Task: estimate the r²SCAN result for SrLaAl (P6<sub>3</sub>/mmc).
Answer: number of electrons in occupied 5d states per La atom 2.5, centroid of the occupied La 5d PDOS (E<sub>F</sub> = 0) -1.21 eV, number of electrons in occupied 4f states per La atom 0.1, centroid of the occupied La 4f PDOS (E<sub>F</sub> = 0) -0.74 eV, number of electrons in occupied 3p states per Al atom 2.7 and centroid of the occupied Al 3p PDOS (E<sub>F</sub> = 0) -1.04 eV

Task: estimate the r²SCAN result for La<sub>2</sub>Pd<sub>3</sub>PtGa<sub>2</sub> (P3m1).
Answer: ε<sub>2</sub>^inter(0.5 eV) 99, ε<sub>2</sub>^inter(0.75 eV) 43, ε<sub>2</sub>^inter(1 eV) 25, ε<sub>2</sub>^inter(1.25 eV) 14, ε<sub>2</sub>^inter(1.5 eV) 10 and ε<sub>2</sub>^inter(2 eV) 8.3